{"formula": "GeBrI", "sg": "P3m1", "case": "on the lattice of SnBrI", "xc": "rev-vdW-DF2", "mean distance to the nearest neighbour [Å]": 2.975, "mean distance from the Ge site to its 6 nearest neighbours [Å]": 2.998}
{"formula": "Mn3GaN", "sg": "Pm-3m", "case": "+1.5% biaxial strain in the (001) plane, other dimensions held", "xc": "PBE", "mean distance to the nearest neighbour [Å]": 2.058, "shortest distance from Mn to its first shell of neighbours [Å]": 1.886, "longest distance from Mn to its first shell of neighbours [Å]": 1.915}
{"formula": "SiGe", "sg": "Pmma", "case": "+3.6% uniaxial strain along [001], other dimensions held", "xc": "PBE", "mean distance to the nearest neighbour [Å]": 2.433, "shortest distance from Ge to its first shell of neighbours [Å]": 2.453, "longest distance from Ge to its first shell of neighbours [Å]": 2.497}
{"formula": "TiSn2SSe5", "sg": "P3m1", "case": "-1.5% uniaxial strain along [11-20]", "xc": "r²SCAN+D3(BJ)", "remark": "doubtful: the cells may differ in a second way, such as a distortion that only some of them made, so their differences needn't come from the stated change", "mean distance to the nearest neighbour [Å]": 2.618, "shortest distance from Se to its first shell of neighbours [Å]": 2.572}